DFT results

At the r²SCAN on r²SCAN+rVV10 geometries level, a free-standing (111) slab of polar orthorhombic (Pca21) ZrO$_{2}$ with 4 cation layers (spontaneous polarization along c, (1×2) supercell, 1 O²⁻/92 Å² shifted from the − face to the + face) (remark: not checked against measurements) shows a surface energy γ (mean of both faces) of 1.28 J m⁻², an E − E(bulk monoclinic P21/c) of 508.4 meV per cation, a parent-crystal ΔE vs. bulk monoclinic (P21/c) of 50.0 meV per cation, an energy change relative to the bare film per pair of surface charges added (negative = favorable) of -0.403 eV and a vacuum level of the positively polarized surface relative to the negatively polarized surface of 0.23 eV. At the one-shot HSE06 on r²SCAN+rVV10 orbitals and geometries level, a t-HfO$_{2}$ (100) slab in vacuum (P42/nmc, 8 cation layers) (indices w.r.t. 3.6×3.6×5.2 Å cell, O swapped for 2 Cl on both sides, 1× per side per 37 Å²) (remark: not checked against measurements; it may have no barrier to the lower form; only metastable) shows a surface energy γ (mean of both faces, relative to the crystal and free HCl and H2O at 0 K) of 0.46 J m⁻² and a ΔE vs. bulk m-phase (P21/c) and free HCl and H$_{2}$O at 0 K of 285.9 meV per cation. According to LDA on r²SCAN+rVV10 geometries, a t-Hf$_{0.5}$Zr$_{0.5}$O$_{2}$ (101) slab in vacuum (P42/nmc, 5 cation layers) (indices for lattice parameters 3.6, 3.6 and 5.2 Å, cation planes alternately Hf and Zr, 1×2 slab, pristine surfaces) (remark: not checked against measurements) has a surface energy γ (mean of both faces) of 1.43 J m⁻², an E − E(bulk monoclinic P21/c) of 485.8 meV per cation, a parent-crystal ΔE vs. bulk monoclinic (P21/c) of 84.7 meV per cation and an absolute electrostatic potential energy difference between the vacuum regions on either side of the slab of 0.02 eV.